Simulation summary

| crystal | symmetry | system | functional | calculated direct band gap [eV] |
|---|---|---|---|---|
| HfSnS2Se2 | P3m1, no. 156 | in the unit cell of SnPtS2Se2 | HISS | 2.208 |